DFT results

bare monoclinic HfO2(-111), F atom (bonded to 2 Hf of the surface; F-surface Hf 2.04 to 2.53 Å) of the adsorbed product of the step WF5* → WF4* + F* (earlier: WF6 dissociates at its bond to F), coverage 0.76 per nm² | HSE06 ΔSCF on r2SCAN+rVV10 geometries (remark: not checked against measurements; the product may have lower forms) | core-level F 1s binding-energy shift (relative to F bonded to W in gaseous WF6): -4.27 eV
clean (101)-oriented anatase-type TiO2 surface, F atom (bonded to Si, and to Ti of the surface; one of 2 alike) of intact adsorbed SiF4, coverage 0.86 × 10¹⁴ cm⁻² | PBEsol ΔSCF on r2SCAN+rVV10 geometries (remark: not checked against measurements; at best metastable, as a reacted form is lower) | core-level F 1s binding-energy shift (relative to F bonded to Si in gaseous SiF4): -3.27 eV
adsorbate-free Ir (111) facet, F atom (bonded to Ta; 4.4 Å above the adsorbate-free surface's top heavy atom) of intact adsorbed TaF5, coverage 0.98 × 10¹⁴ cm⁻² | PBEsol ΔSCF on r2SCAN+rVV10 geometries (remark: not checked against measurements; a charge-transfer final state, so the main line may lie higher) | core-level F 1s binding-energy shift (relative to F bonded to Ta in gaseous TaF5, a mean over 5 such atoms, after adding the adsorbate-free surface's work function): -3.26 eV
Si(111) slab with every first-layer Si terminated by a single CH3, F atom (bonded to C of the surface) of reacted XeF2 (split into Xe (with no bond to the surface), CH3F (with CH3 from the slab, with no bond to the surface) and F (on Si)), coverage 0.87 × 10¹⁴ cm⁻² | PBEsol ΔSCF on r2SCAN+rVV10 geometries (remark: not checked against measurements; other products may be lower) | core-level F 1s binding-energy shift (relative to F bonded to Xe in gaseous XeF2): -0.05 eV
Si0.5Ge0.5(100), with OH on each dimer's Si and H on its Ge, on alternate sides of the row, F atom (bonded to Ge of the surface; accepting an H bond from O) of reacted XeF2 (split into Xe (with no bond to the surface), F (on Ge) and F (on Si)), coverage 0.82 per nm² | HSE06 ΔSCF on r2SCAN+rVV10 geometries (remark: not checked against measurements; one random arrangement of the alloy; other products may be lower) | core-level F 1s binding-energy shift (relative to F bonded to Xe in gaseous XeF2): -2.35 eV
pristine GaAs(110), F atom (bonded to As of the surface) of reacted F2 (split into F (on As) and F (on Ga)), coverage 0.74 × 10¹⁴ cm⁻² | PBEsol ΔSCF on r2SCAN+rVV10 geometries (remark: not checked against measurements; other products may be lower) | core-level F 1s binding-energy shift (relative to F bonded to F in gaseous F2): -7.53 eV
adsorbate-free β-Si3N4(0001), F atom (in F4Mo; bonded to Mo; F-Mo 1.82 Å) of reacted MoF6 (split into F3Mo (on N) and 3 × F (on Si)), coverage 0.67 × 10¹⁴ cm⁻² | r2SCAN ΔSCF on r2SCAN+rVV10 geometries (remark: not checked against measurements; the surface is metastable, as it has a lower form; other products may be lower; less sure, as electrons probably drifted into a level that the hole pulls down) | core-level F 1s binding-energy shift (relative to F bonded to Mo in gaseous MoF6): -1.28 eV | final-state (screening) part of the F 1s shift (relative to F bonded to Mo in gaseous MoF6): -1.70 eV
surface-hydroxylated (0001) α-Al2O3 (areal density of bridging OH = 15.3 nm⁻²), F atom (in C5HF6O2, which has no bond to the surface; bonded to C; one of 6 alike) of reacted hexafluoroacetylacetone (enol) (split into C5HF6O2 (with no bond to the surface) and H (on O)), coverage 0.73 × 10¹⁴ cm⁻² | HSE06 ΔSCF on r2SCAN+rVV10 geometries (remark: not checked against measurements; other products may be lower) | core-level F 1s binding-energy shift (relative to F bonded to C in gaseous Hhfac, a mean over 6 such atoms): -1.98 eV
low-cristobalite SiO2 (101) facet terminated by single silanols at 4.9/nm², F atom (bonded to P; one of 5 alike) of intact adsorbed PF5, coverage 0.61 × 10¹⁴ cm⁻² | PBEsol ΔSCF on r2SCAN+rVV10 geometries (remark: not checked against measurements; at best metastable, as a reacted form is lower) | core-level F 1s binding-energy shift (relative to F bonded to P in gaseous PF5, a mean over 5 such atoms): -1.77 eV
bare β-Ga2O3(010), F atom (bonded to C; F-C 1.33 Å; one of 3 alike) of intact adsorbed hexafluoroacetylacetone (enol), coverage 0.73 per nm² | HSE06 ΔSCF on r2SCAN+rVV10 geometries (remark: not checked against measurements; the surface is metastable, as it has a lower form; at best metastable, as a reacted form is lower; a bond of the surface opens) | core-level F 1s binding-energy shift (relative to F bonded to C in gaseous Hhfac, F-C 1.35 Å): -0.67 eV
bare Co(0001), F atom (bonded to Hf; one of 2 alike) of intact adsorbed HfF4, coverage 1.19 per nm² | RPBE ΔSCF on r2SCAN+rVV10 geometries (remark: not checked against measurements) | core-level F 1s binding-energy shift (relative to F bonded to Hf in gaseous HfF4, after adding the adsorbate-free surface's work function): -3.11 eV
pristine TiN(100), F atom (bonded to C, and to Ti of the surface) of intact adsorbed CH3F, coverage 0.86 × 10¹⁴ cm⁻² | PBEsol ΔSCF on r2SCAN+rVV10 geometries (remark: not checked against measurements) | core-level F 1s binding-energy shift (relative to F bonded to C in gaseous CH3F, after adding the adsorbate-free surface's work function): -2.23 eV